DFT results

r²SCAN+rVV10 gives the reaction O-H* + ZnEt2 → O-ZnEt* + C2H6 (first ligand exchange) on hydroxylated β-Ga₂O₃(010) facet with 5.8 terminal OH and 5.8 bridging OH per square nanometre (1.37 nm² supercell) a new Zn-O bond length in the product of 1.95 Å.